{"formula": "La1 Pd2 Zr1", "sg": "P4/mmm", "xc": "r²SCAN", "mean Bader charge on lanthanum atoms [e]": 1.22, "mean Bader charge on zirconium atoms [e]": 1.66, "mean Bader charge on palladium atoms [e]": -1.44}
{"formula": "Zr3Ni2RhGa3", "sg": "P-62m", "xc": "r²SCAN", "mean Bader charge on zirconium atoms [e]": 1.58, "mean Bader charge on nickel atoms [e]": -1.29, "mean Bader charge on rhodium atoms [e]": -1.23, "mean Bader charge on gallium atoms [e]": -0.31}
{"formula": "Mg4 Pt5 V1", "sg": "P4/mmm", "xc": "r²SCAN", "mean Bader charge on magnesium atoms [e]": 1.62, "mean Bader charge on vanadium atoms [e]": 1.25, "mean Bader charge on platinum atoms [e]": -1.54}
{"formula": "Hg1 I6 Pa1 Sn1", "sg": "P-31c", "xc": "r2SCAN+rVV10", "mean Bader charge on mercury atoms [e]": -0.02, "mean Bader charge on protactinium atoms [e]": 2.08, "mean Bader charge on tin atoms [e]": 1.00, "mean Bader charge on iodine atoms [e]": -0.51}
{"formula": "CoNiPt4", "sg": "P4/mmm", "xc": "r²SCAN", "mean Bader charge on cobalt atoms [e]": 0.65, "mean Bader charge on nickel atoms [e]": 0.50, "mean Bader charge on platinum atoms [e]": -0.29}
{"formula": "B6 Co1 O12 Ra2", "sg": "R-3", "xc": "r2SCAN+U", "mean Bader charge on radium atoms [e]": 1.71, "mean Bader charge on cobalt atoms [e]": 1.48, "mean Bader charge on boron atoms [e]": 2.41, "mean Bader charge on oxygen atoms [e]": -1.61}
{"formula": "phosphoryl bromide", "sg": "Pnma", "xc": "r2SCAN+rVV10", "mean Bader charge on phosphorus atoms [e]": 2.24, "mean Bader charge on oxygen atoms [e]": -1.44, "mean Bader charge on bromine atoms [e]": -0.27}
{"formula": "Na2PbInBr5", "sg": "Cmc21", "xc": "r2SCAN+rVV10", "mean Bader charge on sodium atoms [e]": 0.88, "mean Bader charge on lead atoms [e]": 1.18, "mean Bader charge on indium atoms [e]": 0.72, "mean Bader charge on bromine atoms [e]": -0.73}
{"formula": "La3 Si3 Zn2", "sg": "Cmcm", "xc": "r²SCAN", "mean Bader charge on lanthanum atoms [e]": 1.37, "mean Bader charge on zinc atoms [e]": -0.46, "mean Bader charge on silicon atoms [e]": -1.06}
{"formula": "Nb2 P1 Rb1 S10", "sg": "Pc", "xc": "r²SCAN", "mean Bader charge on rubidium atoms [e]": 0.88, "mean Bader charge on niobium atoms [e]": 1.72, "mean Bader charge on phosphorus atoms [e]": 1.71, "mean Bader charge on sulfur atoms [e]": -0.60}
{"formula": "Bi4 In2 Ra3", "sg": "C2/m", "xc": "r2SCAN+rVV10", "mean Bader charge on radium atoms [e]": 1.31, "mean Bader charge on indium atoms [e]": 0.20, "mean Bader charge on bismuth atoms [e]": -1.08}
{"formula": "As1 In1 Te1 Zn1", "sg": "R3m", "xc": "r2SCAN+rVV10", "mean Bader charge on zinc atoms [e]": 0.59, "mean Bader charge on indium atoms [e]": 0.84, "mean Bader charge on arsenic atoms [e]": -0.81, "mean Bader charge on tellurium atoms [e]": -0.62}
{"formula": "Sc2Ir5InB2", "sg": "P4/mbm", "xc": "r²SCAN", "mean Bader charge on scandium atoms [e]": 1.70, "mean Bader charge on iridium atoms [e]": -0.87, "mean Bader charge on indium atoms [e]": 0.71, "mean Bader charge on boron atoms [e]": 0.11}
{"formula": "Ir1 S6 Te2", "sg": "C2/m", "xc": "r2SCAN+rVV10", "mean Bader charge on iridium atoms [e]": 0.64, "mean Bader charge on tellurium atoms [e]": 1.20, "mean Bader charge on sulfur atoms [e]": -0.51}
{"formula": "In3 S5 Tl1", "sg": "C2/m", "xc": "r²SCAN", "mean Bader charge on thallium atoms [e]": 0.67, "mean Bader charge on indium atoms [e]": 1.43, "mean Bader charge on sulfur atoms [e]": -0.99}
{"formula": "F8 H2 Li1 Pt1", "sg": "P-1", "xc": "r2SCAN+rVV10", "mean Bader charge on lithium atoms [e]": 0.92, "mean Bader charge on platinum atoms [e]": 2.30, "mean Bader charge on hydrogen atoms [e]": 0.76, "mean Bader charge on fluorine atoms [e]": -0.59}